At the HSE06 (partly with r2SCAN force constants) + T-matrix and Boltzmann transport level, a W_{C} center in beta-silicon carbide (charge state +4, off-site W (interstitial–vacancy-like), free-carrier scattering neglected, defect concentration 1×10²⁰ cm⁻³) (remark: the same calculation in r2SCAN missed its lab check on dopants that give free carriers; the defect's scattering is probably a little low; may not be converged in the phonon mesh) shows a phonon thermal conductivity at 300 K with defect-induced force-constant changes but no mass difference of 154 W/mK.

According to r2SCAN + T-matrix and Boltzmann transport, a Mo_{Al} center in wurtzite aluminum nitride (defects of charge +3, no scattering by free electrons or holes, mean over crystal directions) (remark: this method missed its lab check on dopants that give free carriers; the defect's scattering is probably a little low) has a phononic thermal conductivity at 300 K with 1 × 10¹⁷ defects per cubic centimeter of 343 W/mK, a κph (T = 300 K, n_def = 1 × 10¹⁸ cm⁻³) of 332 W/mK, a lattice thermal conductivity κl (300 K, 1e19 defects/cm³) of 264 W/mK, a lattice thermal conductivity κL (300 K, 1e20 defects/cm³) of 121 W/mK and a kL (300 K, defect conc. 1e21 cm⁻³) of 38.9 W/mK.